Simulation summary

Task: estimate the DFT-r2SCAN result for bulk Ge (Fd-3m) containing Te_Ge defects at a site fraction of 1.56% (6.8×10²⁰ cm⁻³) (periodically repeated neutral dopants, lattice constants fixed at the undoped r2SCAN values, no SOC, L-point conduction band edge) (remark: the same calculation in HSE06 missed its lab check).
Answer: ΔEBM (pristine host, rigid-band model, equal electron density) 0.639 eV, electron effective mass from the plasma frequency (undoped host, rigid bands, same n) 0.202 m₀ and unscreened Drude plasma frequency of the pure host with equivalent rigid-band electron doping 3.05 eV

Q: What does TASK on r²SCAN geometries give for SnO2 (P42/mnm) doped on the O site at an atomic ratio F/(F+O) of 3.12% (1.7×10²¹ cm⁻³) (neutral dopants in a periodic supercell, undoped r2SCAN lattice parameters, without SOC) (remark: the same calculation in HSE06 missed its lab check)?
A: The ΔEBM (pristine host, rigid-band model, equal electron density) is 1.736 eV, the electron effective mass from the plasma frequency (undoped host, rigid bands, same n) is 0.458 m₀ and the unscreened Drude plasma frequency of the pure host with equivalent rigid-band electron doping is 2.28 eV.

Q: What does HSE06 on r²SCAN geometries give for bulk Ge (Fd-3m) containing Ga_Ge defects at a site fraction of 1.56% (6.8×10²⁰ cm⁻³) (periodically repeated neutral dopants, lattice constants fixed at the undoped r2SCAN values, no SOC, L-point conduction band edge) (remark: this method missed its lab check)?
A: The energy upshift ΔE of the fundamental absorption edge is 0.550 eV, the optical effective mass of the valence-band holes is 0.288 m₀ and the Drude plasma frequency is 1.81 eV.

Task: estimate the TASK on r²SCAN geometries result for Zr-doped β-Ga2O3 (C2/m, 1.67% of Ga sites substituted, 6.3×10²⁰ cm⁻³) (charge-neutral periodic doping, site bonded to 6 oxygen atoms, cell fixed to the undoped r2SCAN lattice, no spin-orbit interaction) (remark: the same calculation in HSE06 missed its lab check).
Answer: ΔEBM (pristine host, rigid-band model, equal electron density) 0.781 eV, electron effective mass from the plasma frequency (undoped host, rigid bands, same n) 0.406 m₀ and unscreened Drude plasma frequency of the pure host with equivalent rigid-band electron doping 1.47 eV

Q: What does LAK on r²SCAN geometries give for Nb-substituted SnO2 (P42/mnm, 2.08% of the Sn sublattice, dopant concentration 5.7×10²⁰ cm⁻³) (neutral dopants in a periodic supercell, undoped r2SCAN lattice parameters, without SOC) (remark: the same calculation in HSE06 missed its lab check; dopant states pin the Fermi level, so the carrier count is an estimate)?
A: The ΔEBM (pristine host, rigid-band model, equal electron density) is 0.834 eV, the electron effective mass from the plasma frequency (undoped host, rigid bands, same n) is 0.331 m₀ and the unscreened Drude plasma frequency of the pure host with equivalent rigid-band electron doping is 1.33 eV.

Q: What does HSE06 on r²SCAN geometries give for S-doped GaAs (F-43m, 8.1×10²⁰ cm⁻³, 3.7% of As sites substituted) (neutral dopants in a periodic supercell, undoped r2SCAN lattice parameters, without SOC) (remark: this method missed its lab check; the sampled k-points may miss some valleys)?
A: The increase in the absorption threshold energy on adding the same number of electrons to the undoped host in jellium is 0.783 eV, the electron optical effective mass (undoped host, same electron concentration, jellium background) is 0.202 m₀ and the unscreened ħω_p (undoped host, same electron count, jellium background) is 2.36 eV.

Task: estimate the LAK on r²SCAN geometries result for Sn-substituted In2O3 (Ia-3, 3.12% of In atoms replaced, dopant density 9.5×10²⁰ cm⁻³) (neutral dopant in a periodic supercell, site coordinated by 6 O, undoped r2SCAN lattice parameters, site symmetry -3, without SOC) (remark: the same calculation in HSE06 missed its lab check; another form is close in energy, and other methods may prefer it).
Answer: ΔEBM (pristine host, rigid-band model, equal electron density) 1.184 eV, electron effective mass from the plasma frequency (undoped host, rigid bands, same n) 0.392 m₀ and unscreened Drude plasma frequency of the pure host with equivalent rigid-band electron doping 1.83 eV

Task: estimate the DFT-r2SCAN result for ZnO (P63mc) at a doping level of 1.2×10²¹ cm⁻³ (2.78% substitution of O by H) (regular array of uncharged dopant atoms, r2SCAN-optimized cell of the undoped host, site point group 3m, spin-orbit effects omitted) (remark: the same calculation in HSE06 missed its lab check; another form is close in energy, and other methods may prefer it).
Answer: ΔEBM (pristine host, rigid-band model, equal electron density) 1.353 eV, electron effective mass from the plasma frequency (undoped host, rigid bands, same n) 0.470 m₀ and unscreened Drude plasma frequency of the pure host with equivalent rigid-band electron doping 1.86 eV

Task: estimate the LAK on r²SCAN geometries result for Ta-substituted SnO2 (P42/mnm, 3.12% of the Sn sublattice, dopant concentration 8.6×10²⁰ cm⁻³) (neutral dopants in a periodic supercell, undoped r2SCAN lattice parameters, without SOC) (remark: the same calculation in HSE06 missed its lab check).
Answer: ΔEBM (pristine host, rigid-band model, equal electron density) 1.238 eV, electron effective mass from the plasma frequency (undoped host, rigid bands, same n) 0.381 m₀ and unscreened Drude plasma frequency of the pure host with equivalent rigid-band electron doping 1.77 eV

Q: What does HSE06 on r²SCAN geometries give for Zr-substituted In2O3 (Ia-3, 3.12% of In atoms replaced, dopant density 9.5×10²⁰ cm⁻³) (neutral dopant in a periodic supercell, site coordinated by 6 O, undoped r2SCAN lattice parameters, site symmetry 2, without SOC) (remark: this method missed its lab check; another form is close in energy, and other methods may prefer it)?
A: The ΔEBM (pristine host, rigid-band model, equal electron density) is 1.213 eV, the electron effective mass from the plasma frequency (undoped host, rigid bands, same n) is 0.375 m₀ and the unscreened Drude plasma frequency of the pure host with equivalent rigid-band electron doping is 1.87 eV.

Q: What does LAK on r²SCAN geometries give for GaAs (F-43m) with Se on 1.56% of the As sites (3.4×10²⁰ cm⁻³) (periodic array of neutral dopants, at the undoped r2SCAN lattice, no spin-orbit coupling) (remark: the same calculation in HSE06 missed its lab check; the sampled k-points may miss some valleys)?
A: The increase in the absorption threshold energy on adding the same number of electrons to the undoped host in jellium is 0.520 eV, the electron optical effective mass (undoped host, same electron concentration, jellium background) is 0.190 m₀ and the unscreened ħω_p (undoped host, same electron count, jellium background) is 1.58 eV.

Task: estimate the DFT-r2SCAN result for In-doped ZnO (P63mc, 2.08% of Zn sites substituted, 8.8×10²⁰ cm⁻³) (neutral dopants in a periodic supercell, undoped r2SCAN lattice parameters, without SOC) (remark: the same calculation in HSE06 missed its lab check).
Answer: ΔEBM (pristine host, rigid-band model, equal electron density) 1.176 eV, electron effective mass from the plasma frequency (undoped host, rigid bands, same n) 0.437 m₀ and unscreened Drude plasma frequency of the pure host with equivalent rigid-band electron doping 1.67 eV

Q: What does DFT-r2SCAN give for β-Ga2O3 (C2/m) with W on 1.67% of the Ga sites (6.3×10²⁰ cm⁻³) (periodic array of neutral dopants, site beside 6 O, at the undoped r2SCAN lattice, site symmetry m, no spin-orbit coupling) (remark: the same calculation in HSE06 missed its lab check; dopant states pin the Fermi level, so the carrier count is an estimate)?
A: The ΔEBM (pristine host, rigid-band model, equal electron density) is 0.368 eV, the electron effective mass from the plasma frequency (undoped host, rigid bands, same n) is 0.313 m₀ and the unscreened Drude plasma frequency of the pure host with equivalent rigid-band electron doping is 0.820 eV.

Q: What does HSE06 on r²SCAN geometries give for GaN (P63mc) at a doping level of 1.2×10²¹ cm⁻³ (2.78% substitution of N by Te) (neutral dopants in a periodic supercell, undoped r2SCAN lattice parameters, without SOC) (remark: this method missed its lab check)?
A: The ΔEBM (pristine host, rigid-band model, equal electron density) is 1.528 eV, the electron effective mass from the plasma frequency (undoped host, rigid bands, same n) is 0.446 m₀ and the unscreened Drude plasma frequency of the pure host with equivalent rigid-band electron doping is 1.94 eV.

Q: What does TASK on r²SCAN geometries give for Fd-3m Ge with [Bi_Ge] = 1.4×10²¹ cm⁻³ (3.12% of lattice sites) (periodically repeated neutral dopants, lattice constants fixed at the undoped r2SCAN values, no SOC, L-point conduction band edge) (remark: the same calculation in HSE06 missed its lab check; the sampled k-points may miss some valleys)?
A: The increase in the absorption threshold energy on adding the same number of electrons to the undoped host in jellium is 0.659 eV, the electron optical effective mass (undoped host, same electron concentration, jellium background) is 0.193 m₀ and the unscreened ħω_p (undoped host, same electron count, jellium background) is 3.12 eV.

Task: estimate the DFT-r2SCAN result for bulk Ge (Fd-3m) containing Ga_Ge defects at a site fraction of 0.463% (2.0×10²⁰ cm⁻³) (periodically repeated neutral dopants, lattice constants fixed at the undoped r2SCAN values, no SOC, L-point conduction band edge) (remark: the same calculation in HSE06 missed its lab check).
Answer: optical bandgap increase with EF lowered rigidly in the undoped host bands to give the same hole count 0.346 eV, optical effective mass of the undoped host at the same hole concentration in the rigid-band approximation 0.260 m₀ and unscreened plasma frequency ħω_p (rigid-band model of the undoped host, same hole density) 1.04 eV